Calculated properties

HSE06 gives the (11-20) surface of MnNiF6 (space group R-3) (9.9 Å film) an E_vac − E_VBM of 9.10 eV.
GGA-PBEsol gives Ti4N5(100) surface (space group I4/m, no. 87) (t_film = 6.6 Å) a surface energy per unit area of 1.72 J/m2.
HSE12s gives the (101) surface of ZrNbN (space group P4/nmm) (9.1 Å film) (remark: doubtful: it includes the strain energy of another functional's geometry) a surface energy per unit area of 2.75 J/m2.
r²SCAN gives PbClBr(110) surface (space group Pnma, no. 62) (t_film = 7.8 Å) an E_vac − E_VBM of 7.01 eV.
rev-vdW-DF2 predicts that a zirconium substitutional on strontium in Sn3NiSr (space group I4mm, no. 107) (substitution level 1/5) has an electronic DOS in a window of about ±0.4 eV centered on the Fermi energy of 0.432 states/eV per atom.
r²SCAN+D3(BJ) predicts that a neutral P vacancy in Sr2CuP2O8 (space group C2/m) (26-atom cell, from the pure elements) (remark: not the ground state; doubtful: it includes the strain energy of another functional's geometry) has an E_f of 12.56 eV.
PBEsol+DMFT gives Pb substituting for Ge in SrCo2GeP (space group I4mm) (1 in 5) a maximum long-time d-shell magnetic moment in the paramagnetic phase of 0.151 μB and a max. d-shell μ_inst of 1.391 μB.
HLE17 gives the (10-10) surface of Zr3Ir2RhAl3 (space group P-62m) (6.1 Å film) an electronic DOS in a window of about ±0.2 eV centered on the Fermi energy of 0.756 states/eV per atom.
LDA gives K2H2FeOF5 (space group C2/c) a largest on-site spin moment of 4.262 μB.
GGA-PBEsol predicts that BaHAt(100) surface (space group P4/nmm, no. 129) (t_film = 9.4 Å) has an E_vac − E_VBM of 4.44 eV.
r²SCAN predicts that Nb substituting for Hf (site 1 of 2) in Pb3Hf2TiO9 (space group P3m1) (1 in 4) has a total spin magnetic moment of the cell of 1 μB and a largest on-site spin moment of 0.420 μB.
GGA-PBEsol predicts that the (110) surface of SrWO4 (space group Cmc21) (11.2 Å film) has a mean nearest-neighbor separation of 1.921 Å, a separation of the film's two opposite outermost atomic planes of 10.89 Å and a shortest interatomic distance d_min of 1.762 Å.